Simulation summary

hexagonal La₂PdCuGe₂ (lanthanum palladium copper germanide) (space group P6̄m2); DFT (LDA); V/N: 21 Å^3/atom